r2SCAN+rVV10 gives SnCa₃Se₄ (P4/mmm) an average frequency weighted by the Ca partial VDOS of 173 cm^-1, an average frequency weighted by the Sn partial VDOS of 82 cm^-1 and an average frequency weighted by the Se partial VDOS of 121 cm^-1.